Simulation summary

a collision-limit estimate on CCSD(T)//PBE0-D3(BJ) gives the gas-phase reaction In(OiPr)3 → In(OiPr)2 + OiPr (remark: not checked against measurements) a log10 of an upper bound on the high-pressure rate constant in s⁻¹ (200 °C) of -14.3, a log10 of an upper bound on the high-pressure rate constant in s⁻¹ (300 °C) of -8.1 and a log10 of an upper bound on the high-pressure rate constant in s⁻¹ (400 °C) of -3.8.

a collision-limit estimate on PBE0-D3(BJ) predicts that the gas-phase reaction HfCp2F2 → HfCp2F + F (remark: not checked against measurements) has a log10 of an upper bound on the high-pressure rate constant in s⁻¹ (200 °C) of -47.3, a log10 of an upper bound on the high-pressure rate constant in s⁻¹ (300 °C) of -36.1 and a log10 of an upper bound on the high-pressure rate constant in s⁻¹ (400 °C) of -28.2.

a collision-limit estimate on ωB97M-V//PBE0-D3(BJ) predicts that the gas-phase reaction MoPhF5 → MoF5 + Ph (remark: not checked against measurements) has a log10 of an upper bound on the high-pressure rate constant in s⁻¹ (200 °C) of 5.3, a log10 of an upper bound on the high-pressure rate constant in s⁻¹ (300 °C) of 7.8 and a log10 of an upper bound on the high-pressure rate constant in s⁻¹ (400 °C) of 9.5.

a collision-limit estimate on ωB97M-V//PBE0-D3(BJ) gives the gas-phase reaction Si(NHiPr)(NMe2)3 → Si(NMe2)3 + NHiPr (remark: not checked against measurements) a log10 of an upper bound on the high-pressure rate constant in s⁻¹ (200 °C) of -28.4, a log10 of an upper bound on the high-pressure rate constant in s⁻¹ (300 °C) of -19.7 and a log10 of an upper bound on the high-pressure rate constant in s⁻¹ (400 °C) of -13.6.

a collision-limit estimate on CCSD(T)//PBE0-D3(BJ) gives the gas-phase reaction AlH3(NCMe) → AlH3 + MeCN (NCMe: acetonitrile) (remark: not checked against measurements) a log10 of an upper bound on the high-pressure rate constant in s⁻¹ (200 °C) of 7.3, a log10 of an upper bound on the high-pressure rate constant in s⁻¹ (300 °C) of 9.0 and a log10 of an upper bound on the high-pressure rate constant in s⁻¹ (400 °C) of 10.1.

a collision-limit estimate on PBE0-D3(BJ) predicts that the gas-phase reaction MgF → Mg + F (remark: not checked against measurements) has a log10 of an upper bound on the high-pressure rate constant in s⁻¹ (200 °C) of -32.8, a log10 of an upper bound on the high-pressure rate constant in s⁻¹ (300 °C) of -24.5 and a log10 of an upper bound on the high-pressure rate constant in s⁻¹ (400 °C) of -18.7.

a collision-limit estimate on ωB97M(2)//PBE0-D3(BJ) gives the gas-phase reaction SiHEt3 → SiHEt2 + Et (remark: not checked against measurements) a log10 of an upper bound on the high-pressure rate constant in s⁻¹ (200 °C) of -20.3, a log10 of an upper bound on the high-pressure rate constant in s⁻¹ (300 °C) of -13.2 and a log10 of an upper bound on the high-pressure rate constant in s⁻¹ (400 °C) of -8.1.

a collision-limit estimate on PBE0-D3(BJ) predicts that the gas-phase reaction GeMe3(StBu) → GeMe3 + StBu (remark: not checked against measurements) has a log10 of an upper bound on the high-pressure rate constant in s⁻¹ (200 °C) of -16.2, a log10 of an upper bound on the high-pressure rate constant in s⁻¹ (300 °C) of -10.0 and a log10 of an upper bound on the high-pressure rate constant in s⁻¹ (400 °C) of -5.6.

a collision-limit estimate on CCSD(T)//PBE0-D3(BJ) gives the gas-phase reaction BMe2(SiH3) → BMe(SiH3) + Me (remark: not checked against measurements) a log10 of an upper bound on the high-pressure rate constant in s⁻¹ (200 °C) of -27.5, a log10 of an upper bound on the high-pressure rate constant in s⁻¹ (300 °C) of -19.6 and a log10 of an upper bound on the high-pressure rate constant in s⁻¹ (400 °C) of -14.0.

a collision-limit estimate on r2SCAN-D4//PBE0-D3(BJ) gives the gas-phase reaction SnH3(SiMe3) → SnH3 + SiMe3 (remark: not checked against measurements) a log10 of an upper bound on the high-pressure rate constant in s⁻¹ (200 °C) of -11.0, a log10 of an upper bound on the high-pressure rate constant in s⁻¹ (300 °C) of -5.9 and a log10 of an upper bound on the high-pressure rate constant in s⁻¹ (400 °C) of -2.3.

a collision-limit estimate on r2SCAN-D4//PBE0-D3(BJ) gives the gas-phase reaction TaF4I → TaF4 + I (remark: not checked against measurements) a log10 of an upper bound on the high-pressure rate constant in s⁻¹ (200 °C) of -13.1, a log10 of an upper bound on the high-pressure rate constant in s⁻¹ (300 °C) of -7.9 and a log10 of an upper bound on the high-pressure rate constant in s⁻¹ (400 °C) of -4.3.

a collision-limit estimate on PBE0-D3(BJ) gives the gas-phase reaction [Sr(OH)2]2 → 2 Sr(OH)2 (remark: not checked against measurements) a log10 of an upper bound on the high-pressure rate constant in s⁻¹ (200 °C) of -9.0, a log10 of an upper bound on the high-pressure rate constant in s⁻¹ (300 °C) of -4.5 and a log10 of an upper bound on the high-pressure rate constant in s⁻¹ (400 °C) of -1.3.

a collision-limit estimate on r2SCAN-D4//PBE0-D3(BJ) predicts that the gas-phase reaction MoCp(allyl)(CO)2 → MoCp(CO)2 + allyl (remark: not checked against measurements; a ground state's spin is unsure) has a log10 of an upper bound on the high-pressure rate constant in s⁻¹ (200 °C) of -14.2, a log10 of an upper bound on the high-pressure rate constant in s⁻¹ (300 °C) of -8.1 and a log10 of an upper bound on the high-pressure rate constant in s⁻¹ (400 °C) of -3.9.

a collision-limit estimate on CCSD(T)//PBE0-D3(BJ) gives the gas-phase reaction WCl3(OH)3 → WCl3(OH)2 + OH (remark: not checked against measurements) a log10 of an upper bound on the high-pressure rate constant in s⁻¹ (200 °C) of -13.9, a log10 of an upper bound on the high-pressure rate constant in s⁻¹ (300 °C) of -8.2 and a log10 of an upper bound on the high-pressure rate constant in s⁻¹ (400 °C) of -4.3.

a collision-limit estimate on ωB97M-V//PBE0-D3(BJ) predicts that the gas-phase reaction [Sc(OMe)3]2 → 2 Sc(OMe)3 (remark: not checked against measurements; unsure, as CCSD(T) disagrees) has a log10 of an upper bound on the high-pressure rate constant in s⁻¹ (200 °C) of -7.4, a log10 of an upper bound on the high-pressure rate constant in s⁻¹ (300 °C) of -2.4 and a log10 of an upper bound on the high-pressure rate constant in s⁻¹ (400 °C) of 1.0.

a collision-limit estimate on ωB97M-V//PBE0-D3(BJ) gives the gas-phase reaction SnH3(NiPr2) → SnH3 + NiPr2 (remark: not checked against measurements) a log10 of an upper bound on the high-pressure rate constant in s⁻¹ (200 °C) of -8.1, a log10 of an upper bound on the high-pressure rate constant in s⁻¹ (300 °C) of -3.4 and a log10 of an upper bound on the high-pressure rate constant in s⁻¹ (400 °C) of -0.1.